2×1-reconstructed clean Si(001), reaction Si4H10(g) → Si2H5* + Si2H5* (dissociative adsorption; the two halves go to facing atoms of two dimer rows) at whichever two nearby dimer atoms give the lowest path (bare Si and bare Si), periodic surface cell, 2.36 nm² | rev-vdW-DF2//r2SCAN+rVV10 (remark: r2SCAN+rVV10 missed its lab check on barriers; a lower path may exist; a state with two lone dangling bonds may have a lower, spin-polarized form) | activation energy from the adsorbed state: 0.39 eV | transition state energy with respect to the isolated reactants: -0.54 eV | ΔE‡_rev: 1.60 eV | overall kinetic barrier (largest cumulative energy climb between any state and a later one): 0.39 eV